Sc5Ga3N8 (P4mm) / r2SCAN+D3(BJ)-ATM (remark: doubtful) / m$_{e}$*: 0.30 m_e
Sc$_{2}$VPO$_{8}$ (I$\bar{4}$m2) / SCAN+rVV10 / m$_{e}$*: 1.61 m_e
Na$_{2}$ZnSnSe$_{2}$S$_{2}$ (C2) / r2SCAN / m$_{e}$*: 0.24 m_e
La$_{2}$OSe$_{2}$ (Ibam) / r2SCAN+D3(BJ)-ATM / m$_{e}$*: 0.43 m_e
Ca$_{2}$WO$_{5}$ (C2) / TASK (remark: doubtful) / m$_{e}$*: 2.90 m_e
Cd4S3Te (Cm) / r2SCAN / m$_{e}$*: 0.13 m_e
Y2S2Se (Immm) / TASK / m$_{e}$*: 0.54 m_e
Al$_{2}$B$_{6}$N$_{5}$P$_{3}$ (P3m1) / MS2 (remark: doubtful) / m$_{e}$*: 0.69 m_e